Computed values

[r2SCAN+rVV10] freestanding (110)-oriented HfO₂ thin film 8 cation layers thick, cut from the ferroelectric orthorhombic Pca2_1 phase, polar c axis, coverage of 5 H₂O per 36 Å² on each face (remark: not checked against measurements; some molecules are loosely bound and turn easily; sensitive to the arrangement of H): average bond length d_avg in cation layer 1 counted from the side where the vacuum level is higher = 2.126 Å, average bond length d_avg in cation layer 2 counted from the side where the vacuum level is higher = 2.121 Å, average bond length d_avg in cation layer 3 counted from the side where the vacuum level is higher = 2.130 Å, average bond length d_avg in cation layer 4 counted from the side where the vacuum level is higher = 2.129 Å, average bond length d_avg in cation layer 5 counted from the side where the vacuum level is higher = 2.128 Å, average bond length d_avg in cation layer 6 counted from the side where the vacuum level is higher = 2.129 Å
[harmonic transition-state theory on RPBE//rev-vdW-DF2] the reaction AlH3(N(CH3)3)* → AlH3* + N(CH3)3* on Al-terminated θ-CuAl2(001) precovered with 2.2 dmap per nm², 1.83 nm² cell, dmap: 1-dimethylamino-2-propoxide (remark: the surface itself rearranges; no saddle, and the path may rise further; may be too fast, as any rise to the separated fragments isn't counted): log10(s_r) at 300 °C, with s_r the reactive sticking coefficient without blocking by the layer = -10.9
[transition-state theory on rev-vdW-DF2//r2SCAN+rVV10] monoclinic ZrO₂(-111), hydroxylated (4.5 bridging OH per nm²), reaction MoCl5 → MoCl4* + Cl* at a full inhibitor layer of (dimethylamino)trimethylsilane (bound by SiMe3(NMe2) + H* → SiC3H9* + C2H7N; 3.0 per nm²), less one molecule per cell,, 10 Pa gas pressure, 1.33 nm² cell (remark: not checked against measurements; with estimated vibrations): log10[k(400 °C)/s⁻¹] for the adsorbed precursor state reacting = 9.4
[PBEsol on r2SCAN+rVV10 geometries] freestanding (11-20)-oriented film of wurtzite ZnO (P63mc, 10 cation layers thick), NH₃ coverage of 1 per 29 Å² on each side (remark: not checked against measurements): surface energy σ (mean of both faces, relative to the crystal and free NH3 at 0 K) = 0.27 J/m2, total energy minus the energies of bulk wurtzite (B4, P63mc) and isolated NH₃ at 0 K = 48.8 meV per cation, ΔE per adsorbed NH₃ with respect to the clean film (negative when adsorption is favored) = -1.413 eV
[B2GP-PLYP-D3(BJ)//ωB97X-D3(BJ)] gaseous GeMe3(NCO), name: (isocyanato)trimethylgermane (remark: not checked against measurements; the ion is at best metastable): negative-ion vertical detachment energy = 0.91 eV
[ωB97M-V//ωB97X-D3(BJ)] the gas-phase dissociation SnMe3(OCH2CF3)⁺ → SnMe2(OCH2CF3)⁺ + CH3 (remark: not checked against measurements): ΔE of dissociation at 0 K = 0.62 eV
[r2SCAN+rVV10//rev-vdW-DF2] dissociation of adsorbed RhH(PF₃) into adsorbed Rh(PF₃) and H on Rh(111) (remark: the same calculation in rev-vdW-DF2 missed its lab check; a ligand is bound by another atom than usual; the slab's lower magnetic state isn't used): activation barrier relative to the adsorbed reactant = 0.37 eV
[r2SCAN+rVV10] suspended 10-cation-layer-thick TiO₂ membrane cut parallel to the (001) plane of anatase (I41/amd), bare surfaces (remark: not checked against measurements): cation interlayer distance d_1,2, counted from the surface and averaged over the two sides of the slab = 2.315 Å, cation interlayer distance d_2,3, counted from the surface and averaged over the two sides of the slab = 2.389 Å, cation interlayer distance d_3,4, counted from the surface and averaged over the two sides of the slab = 2.380 Å, cation interlayer distance d_4,5, counted from the surface and averaged over the two sides of the slab = 2.378 Å, cation interlayer distance d_5,6, counted from the surface and averaged over the two sides of the slab = 2.380 Å